First-principles data

clean Ru(0001), reaction C8H17S* → C8H17* + S* at a full inhibitor layer of 1-octanethiol (bound by OctSH → C8H17S* + ½ H2; 5.7 per nm²), 1.57 nm² cell by r²SCAN+rVV10 => Bader atomic charge of the Ru atom taking part in the reaction, at the transition state 0.12 e, Bader atomic charge of the C atom taking part in the reaction, at the transition state -0.14 e, Bader atomic charge of the S atom taking part in the reaction, at the transition state -0.43 e